ZrCo4P2 in P42/mnm
functional: r²SCAN
remark: doubtful
formation enthalpy: -0.70 eV/atom

LaWB4 in Cmmm
functional: PET-OMat-S (machine-learned potential)
formation enthalpy: -0.45 eV/atom

Nb3GaN in Cmcm
functional: r²SCAN+SOC
remark: doubtful: it includes the strain energy of another functional's geometry
formation enthalpy: -0.81 eV/atom

Zn2MnNbO6 in P1
functional: GGA-PBEsol
formation enthalpy: -1.91 eV/atom

Sc2C3N6 in R32
functional: GGA-PBEsol
formation enthalpy: -0.76 eV/atom

IrRh5Pt4 in P4/mmm
functional: r²SCAN
formation enthalpy: -0.03 eV/atom

CrRh3 in P-6m2
functional: HSE
remark: doubtful: it includes the strain energy of another functional's geometry
formation enthalpy: 0.21 eV/atom

Ba2PdCuP2 in P-6m2
functional: HSE
remark: doubtful: it includes the strain energy of another functional's geometry
formation enthalpy: -0.98 eV/atom

CoAl5 in P-3m1
functional: MACE-MPA-0 (machine-learned potential)
formation enthalpy: -0.12 eV/atom

Sc7Hf2 in P-31m
functional: r²SCAN+rVV10+SOC
remark: doubtful: it includes the strain energy of another functional's geometry
formation enthalpy: 0.07 eV/atom

La2HFCl4 in C2/m
functional: SevenNet-0+D3(BJ) (machine-learned potential)
remark: doubtful: it relaxed to a cell whose proportions differ from the given one's by over 8%
formation enthalpy: -2.57 eV/atom

Cd2OSe in I-42d
functional: r²SCAN
formation enthalpy: -0.92 eV/atom